Calculated properties

A Cl atom (bonded to W, and to Hf of the surface; one of 3 alike) of intact adsorbed WCl6 on hydroxylated monoclinic HfO₂(1̄11) surface (2.3 terminal OH/nm², 2.3 bridging OH/nm²) (adsorbate coverage of 0.76 per nm²) was studied in r2SCAN+rVV10 (remark: at best metastable, as a reacted form is lower; a bond of the surface opens), where its Cl–W bond length equals 2.41 angstrom, its r(Cl_ads–Hf_surf) equals 2.79 angstrom and its height above the topmost non-hydrogen atom of the adsorbate-free surface equals 0.8 angstrom.
Arsenic on the gallium site neighboring beryllium replacing gallium in zincblende GaAs (charge +1, atom: Be with 4 As at 2.27 to 2.34 Å, part of the defect) was studied in HSE06 ΔSCF on r2SCAN geometries (remark: such values missed their lab check, which had only other elements; one k-point can split like atoms by about 0.3 eV), where its Be 1s BE shift referenced to the beryllium-on-gallium defect with charge -1 equals 0.54 eV.
La on Zr's site next to Y on Zr's site in monoclinic ZrO2 (P21/c) (charge -1, spin 1/2, about C1 symmetry, nucleus: Zr with 7 O at 2.05 to 2.25 Å, 3.07 Å from the atom with the most spin) was studied in PBEsol on HSE06 geometries (remark: this charge is never the stable one; the isotropic part lacks core polarization), where its Zr-91 spin-dipolar hyperfine constant A_dip (A∥ = A_iso + 2A_dip) equals 0.17 MHz.
Within r2SCAN on r2SCAN+rVV10 geometries, a C atom (bonded to 3 H and C; one of 3 alike) of intact adsorbed tBuOH on adsorbate-free Cu(111) (adsorbate coverage of 1.14 per nm²) is found to have an atoms-in-molecules (AIM) charge on C in the ground state of 0.03 e and an initial-state ΔBE(C 1s) range across like atoms (max − min) of 0.19 eV.
Within r2SCAN, PtAl2 (Fm-3m) (fluorite-type structure, under a constant hydrostatic tension of 2 GPa, in tension along [111], other stresses relaxed, stress and strain counted from the hydrostatic state) (remark: past the first instability in r2SCAN) is found to have an enthalpy change ΔH at a tensile strain of 17.5% of 155.4 meV per atom, an enthalpy change ΔH at a tensile strain of 20% of 191.3 meV per atom, an enthalpy change ΔH at a tensile strain of 22.5% of 227.7 meV per atom, an enthalpy change ΔH at a tensile strain of 25% of 265.2 meV per atom, an enthalpy change ΔH at a tensile strain of 27.5% of 303.5 meV per atom and an enthalpy change ΔH at a tensile strain of 30% of 342.1 meV per atom.
C on Si's site next to Zr on Si's site in alpha-quartz SiO2 (P3221) (charge +1, spin 1/2, about C1 symmetry, nucleus: Si with 4 O at 1.61 to 1.62 Å, 3.91 Å from the atom with the most spin) was studied in DD-PBE0 on HSE06 geometries, where its net spin within the atom's Voronoi cell equals 0.000 electrons.
Within r2SCAN, zinc-blende Zn₀.₆₇Mg₀.₃₃O doped with 4.17% Li on the cation sublattice and compensated by 2.08% vacancies on the O sublattice (0 GPa, Zn₃₀Mg₁₆Li₂O₄₇ quasirandom supercell, single configuration) (remark: not checked against measurements) is found to have a unit-cell parameter a of 4.558 angstrom.
Within HISS, Ge on Si's site next to interstitial Si in diamond cubic Si (Fd-3m) (net spin 1 μB at charge +1 and 0 μB at charge 0, in a metastable form at charge +1) (remark: it has rearranged away from the named sites; one charge is never the lowest (negative U)) is found to have a generalised configuration coordinate offset ΔQ between the +1 and 0 charge states of 4.38 amu^½ Å and a largest single-atom relaxation between charge states +1 and 0 of 0.57 angstrom.
A surface Ga atom (bonded to 3 N, and to S of the adsorbate; 1.8 Å below the adsorbate-free surface's top heavy atom) beside the adsorbed product of the step NH2* + H2S → SH* + NH3 on GaN(101̄0) with 1 ML of NH₂ on Ga and 1 ML of H on N (1 ML = one per top-layer atom of that element) (adsorbate coverage of 1.01 per nm²) was studied in PBEsol ΔSCF on r2SCAN+rVV10 geometries (remark: its lab check passed, but had no case like this; the product may have lower forms), where its Ga 2p3/2 BE shift from the substrate signal equals 0.29 eV.
Within rev-vdW-DF2, SiH3 adsorbed on Mo(321) precovered with 3.0 (CH3)3CN per nm² (1.67 nm² cell) (remark: this method missed its lab check on clean surfaces; the layer has a lower arrangement that the search missed; the search may have missed a lower arrangement of the layer; the clean surface's cell may differ in width) is found to have a ΔΔE_ads vs. clean surface (positive = weaker binding) of -0.15 eV.
COOH adsorbed on Ru(0001) precovered with 1.9 chd per nm² (1.59 nm² cell, chd: 1,3-cyclohexadiene) was studied in optB88-vdW//rev-vdW-DF2 (remark: the same calculation in rev-vdW-DF2 missed its lab check on clean surfaces; the clean surface's cell may differ in width), where its ΔΔE_ads vs. clean surface (positive = weaker binding) equals -0.01 eV.
A Ga atom (bonded to 4 O and 1 H; to 4 O without the defect; 1.81 Å from the defect) at interstitial H (charge -1; as H on metal; nearest metals In at 1.7 Å, Ga at 1.8 Å, Ga at 2.5 Å, Zn at 3.1 Å and Ga at 3.4 Å) in amorphous In-Ga-Zn oxide (In:Ga:Zn = 1:2:1) was studied in LAK on r2SCAN geometries (remark: such values missed their lab check; a learned potential made the glass; usually not the lowest form at this charge; includes a lasting rearrangement of the glass), where its C_Q (e²qQ/h) of ⁷¹Ga equals 18.3 MHz.
Within r2SCAN, a Zn atom (bonded to 4 O; 3.54 Å from the defect) at interstitial H (charge +1; as a hydroxyl; nearest metals Zn at 2.3 Å, Ga at 2.4 Å, Ga at 2.9 Å, Zn at 3.0 Å and Ga at 3.1 Å) in non-crystalline Ga-Zn oxide of metal composition Ga:Zn = 2:1 (remark: not checked against measurements; a learned potential made the glass; includes a lasting rearrangement of the glass; without the cell's charged background, about 0.2 eV higher per unit of positive charge; with the core hole its sign may differ) is found to have an initial-state contribution to the Zn 1s binding energy shift from the average over Zn atoms in the defect-free film of 0.86 eV and an initial-state ΔBE(Zn 1s) vs. the same atom without the defect of 0.02 eV.
Within r2SCAN, an O atom (bonded to 2 In and 2 Zn; 2.59 Å from the defect) at an O vacancy holding one H (charge -1; as H on metal; the missing O was bonded to 1 In, 1 Ga and 1 Zn; nearest metals Ga at 1.7 Å, Zn at 1.7 Å, In at 2.4 Å, Ga at 2.6 Å and In at 2.9 Å) in InGaZnO₄ in the amorphous phase (remark: such values missed their lab check; a learned potential made the glass; it may ionize in a larger cell; metals trap two of the electrons, and in HSE06 such forms are almost never as stable as charge +1) is found to have a ¹⁷O quadrupolar coupling constant C_Q of 1.32 MHz and an EFG tensor asymmetry of 0.85.
Within HSE06, chlorine replacing carbon neighboring phosphorus replacing silicon in 4H-SiC (#186) (4H polytype, charge +1, spin 1/2, on the hexagonal site of C and the hexagonal site of Si, about Cs symmetry, nucleus: Si with 4 C at 1.89 to 1.90 Å, 2.65 Å from the atom with the most spin) (remark: the isotropic part lacks core polarization) is found to have an isotropic part of the ²⁹Si hyperfine tensor of -0.42 MHz and a ²⁹Si anisotropic HFCC A_aniso (A∥ = A_iso + 2A_aniso) of -1.43 MHz.
individual Sc atom on a free-standing 1H-WS₂ membrane with a hole of one W atom and the six S atoms bonded to it (adatom at its binding site) was studied in r2SCAN+rVV10 (remark: this method missed its lab check), where its atom-to-midplane distance of the sheet equals 0.78 angstrom.
Within ωB97M-V//ωB97X-D3(BJ), the reactant complex of the gas-phase oxidative addition Rh(EtCp) + PH3 → RhH(EtCp)(PH2) (S = 1) (remark: not checked against measurements) is found to have a relative enthalpy at 298 K (vs. separated reactants) of -141.6 kJ/mol.
An O atom (bonded to 3 Ga; 2.57 Å from the defect) at interstitial H (charge -1; as H on metal; nearest metals Ga at 1.8 Å, In at 2.0 Å, In at 2.1 Å, Ga at 3.0 Å and Ga at 3.6 Å) in non-crystalline In-Ga oxide of metal composition In:Ga = 1:2 was studied in LAK on r2SCAN geometries (remark: such values missed their lab check; a learned potential made the glass; usually not the lowest form at this charge), where its ¹⁷O quadrupolar coupling constant C_Q equals 4.53 MHz.
ScN (Fm-3m) (in shear on (110) along [1-10], other stresses relaxed) was studied in r2SCAN, where its strain normal to the shear plane at 1.4% shear strain equals 0.0 % and its strain normal to the shear plane at 3.5% shear strain equals 0.1 %.
Within r2SCAN molecular dynamics, the recoil ejection of NH3 from the surface of initially bare TiN(100), then modified (added H: 8.4 per nm²) (kick along the outward normal to the group NH3 as a whole, which has 1 N-Ti bond to the surface and whose N lies 0.65 Å below the highest atom, 0.71 nm² cell at 0 K) (remark: not checked against measurements; may be off, as the trajectory didn't conserve energy well; the threshold for a recoil of one of its atoms alone could be quite different) is found to have a critical recoil energy of 1.47 eV and a recoil-threshold to frozen-atom-removal energy ratio of 0.97.
Within r2SCAN+rVV10//rev-vdW-DF2, the reaction N2O* → N2* + O* on Rh(111) precovered with 1.9 (MeCp) per nm² (1.57 nm² cell) (remark: not checked against measurements; the slab's lower magnetic state isn't used) is found to have a reaction energy at infinite separation of the adsorbed species of -2.43 eV.
An O atom (bonded to C and Si; one of 3 alike) of intact adsorbed Si(OEt)4 on unpassivated germanium (100) in the p(2×2) tilted-dimer structure (adsorbate coverage of 0.78 per nm²) was studied in r2SCAN on r2SCAN+rVV10 geometries, where its atoms-in-molecules (AIM) charge on O in the ground state equals -1.39 e, its final-state Bader charge of O, including the core-hole charge equals -0.78 e, its gain in QTAIM electron population of the adsorbate due to the core hole (exaggerates the charge transfer) equals 0.12 and its initial-state ΔBE(O 1s) range across like atoms (max − min) equals 0.10 eV.
Within RPBE//rev-vdW-DF2, the reaction SiH3N(CH3)2* → N(CH3)2* + SiH3* on Si-terminated CoSi2(111) precovered with 2.7 Me-amd per nm² (1.49 nm² cell, Me-amd: N,N'-dimethylacetamidinate) (remark: an adsorbed state may be short-lived; the layer has a lower arrangement that the search missed; the layer rearranges into a higher form than its reference, and a lower one may exist; only an estimate, as no saddle converged; the reactant is unbound in this method, so this means little) is found to have an Ea from the adsorbed reactant of 2.39 eV.
The etch step XeF2(g) → 2 F (each on 1 In) + Xe (near the surface, with no covalent bond to it) (XeF2 breaking its Xe-F bond) on pristine InP(110) surface (surface area of 1.47 nm² per cell) was studied in rev-vdW-DF2//r2SCAN+rVV10 (remark: not checked against measurements), where its intrinsic activation energy (relative to the adsorbed reactant) equals 0.00 eV, its energy of the transition state relative to the isolated reactants equals -0.59 eV and its reverse reaction barrier equals 2.70 eV.